{"compound": "InPd6Sb", "space_group": "P-6m2", "system": "neutral Sb antisite on the Pd site (site 2 of 2), supercell size: 24 atoms, reference: pure elements", "method": "DFT-PBEsol", "E_form [eV]": 0.6}
{"compound": "MgAg8Sn2", "space_group": "C2/m", "system": "(100) surface, 14.6 Å film", "method": "PET-OMat-S (machine-learned potential)", "surface energy σ [J m-2]": 0.6}
{"compound": "Mg6S5Se", "space_group": "C222", "method": "DFT-HSE06", "calculated electronic band gap [eV]": 4.3}
{"compound": "indium(I) selenide (In2Se)", "space_group": "P-3m1", "system": "(10-10) face, slab thickness = 10.5 Å", "method": "DFT (LDA)", "D(E) averaged from about 0.2 eV below to about 0.2 eV above EF [states/eV per atom]": 0.202}
{"compound": "InMg5", "space_group": "Amm2", "method": "AM05", "D(E) averaged from about 0.4 eV below to about 0.4 eV above EF [states/eV per atom]": 0.402}
{"compound": "PdTa3", "space_group": "Pm-3n", "system": "neutral Pd antisite on the Ta site, periodic cell with 32 atoms", "method": "r²SCAN+SOC", "D(E) averaged from about 0.4 eV below to about 0.4 eV above EF [states/eV per atom]": 0.857}
{"compound": "Sb4Se3", "space_group": "R-3m", "system": "neutral O in an interstitial position, 28-atom host supercell, Se-rich regime", "method": "SevenNet-0 (machine-learned potential)", "remark": "doubtful: it includes the strain energy of another functional's geometry", "E_form [eV]": -0.7}
{"compound": "D022 TaPd3", "space_group": "I4/mmm", "method": "optB86b-vdW", "D(E) averaged from about 0.4 eV below to about 0.4 eV above EF [states/eV per atom]": 0.404}
{"compound": "GaIn3AsSb3", "space_group": "R3m", "method": "DFT-HSE06", "calculated energy gap between occupied and unoccupied states [eV]": 0.000}
{"compound": "ScTeI", "space_group": "P3m1", "method": "HSE06+D3(BJ)", "calculated largest gap near EF [eV]": 2.108, "calculated energy gap between occupied and unoccupied states [eV]": 2.108}
{"compound": "Ag2HfCl6", "space_group": "P-31m", "system": "sheet, 3 layers", "method": "HSE06+D3", "remark": "doubtful: the cell may not be fully relaxed", "E_vac − E_VBM [eV]": 8.0}
{"compound": "Ga3La", "space_group": "C2/m", "method": "DFT-PBEsol", "bulk modulus B0 [GPa]": 75}
{"compound": "ZnAg2Cl4", "space_group": "I-4", "method": "DFT-HSE06", "calculated largest gap near EF [eV]": 3.847, "calculated energy gap between occupied and unoccupied states [eV]": 3.847}
{"compound": "Cu3NiCo", "space_group": "Cm", "method": "EAM (force field)", "Hill shear modulus [GPa]": 63.15, "Hill-averaged Young's modulus [GPa]": 163.8, "C11 [GPa]": 246.1, "C12 [GPa]": 94.01, "C13 [GPa]": 69.22, "C33 [GPa]": 254.8}
{"compound": "Cu2AgPS4", "space_group": "I-42m", "system": "Mn-for-Cu substitution, 1 of 8 replaced", "method": "DFT-HSE06", "calculated largest gap near EF [eV]": 1.654, "calculated energy gap between occupied and unoccupied states [eV]": 0.524, "cell spin magnetic moment [μ_B]": 4, "largest on-site spin moment [μ_B]": 3.902}
{"compound": "InSnSb2", "space_group": "R-3m", "system": "Mg substituting for In, 1 in 7", "method": "DFT-r2SCAN", "a-axis length [Å]": 4.302, "length of lattice vector c [Å]": 21.26, "⟨d⟩ from the doped site to its 6 NNs [Å]": 3.017, "change in cell volume per atom [%]": -0.522}